Computed values

Task: estimate the transition-state theory on rev-vdW-DF2//r²SCAN+rVV10 result for the reaction PH3(g) → PH2* + H* (dissociative adsorption) at the two atoms of the upper terrace's last dimer (bare Si and bare Si) on stepped Si(001)-(2×1) with rebonded SB steps, H-terminated except at the reaction site (in-plane supercell area 4.73 nm²) (remark: r2SCAN+rVV10 missed its lab check on barriers).
Answer: lg(r/s⁻¹) per free surface site, gas → TS, 1 Torr, 400 °C 4.2, lg(r/s⁻¹) per free surface site, gas → TS, 1 Torr, 600 °C 3.8, lg(r/s⁻¹) per free surface site, gas → TS, 1 Torr, 800 °C 3.6, lg(r/s⁻¹) per free surface site, gas → TS, 1 Torr, 1000 °C 3.5, log10(k/s⁻¹) from the adsorbed state at 400 °C 9.1 and log10(k/s⁻¹) from the adsorbed state at 600 °C 9.9

Task: estimate the transition-state theory on r²SCAN+rVV10 result for the etch step (*O)SiF3 + H2S(g) → *OH + SiF3(SH)(g) (H2S breaking the last Si-O back bond; once the site has reacted with 1 HF) on α-quartz SiO2(0001) with 9.7 geminal silanols per nm² (1.44 nm² cell) (remark: this method missed its lab check on barriers).
Answer: common logarithm of the rate in s⁻¹ per empty site for crossing the barrier from the gas at 1 Torr and 25 °C -22.8, common logarithm of the rate in s⁻¹ per empty site for crossing the barrier from the gas at 1 Torr and 250 °C -12.7, common logarithm of the rate in s⁻¹ per empty site for crossing the barrier from the gas at 1 Torr and 600 °C -7.1, log10(k/s⁻¹) for barrier crossing from the adsorbed state at 25 °C -19.4, log10(k/s⁻¹) for barrier crossing from the adsorbed state at 250 °C -6.5 and log10(k/s⁻¹) for barrier crossing from the adsorbed state at 600 °C 0.3

Task: estimate the transition-state theory on HSE06-D3(BJ)//r²SCAN+rVV10 result for the reaction PH3(g) + H* → PH2* + H2(g) (exchange with a surface group; the two bonds swap partners) at a surface Si atom on Si$_{0.5}$Ge$_{0.5}$(001) 2×1, H-covered, strained to Si, −2.0% (in-plane supercell area 2.36 nm²) (remark: not checked against measurements; one random arrangement of the alloy).
Answer: lg(r/s⁻¹) per free surface site, gas → TS, 1 Torr, 400 °C -10.7, lg(r/s⁻¹) per free surface site, gas → TS, 1 Torr, 600 °C -7.5, lg(r/s⁻¹) per free surface site, gas → TS, 1 Torr, 800 °C -5.5, lg(r/s⁻¹) per free surface site, gas → TS, 1 Torr, 1000 °C -4.0, log10(k/s⁻¹) from the adsorbed state at 400 °C -3.6 and log10(k/s⁻¹) from the adsorbed state at 600 °C 0.0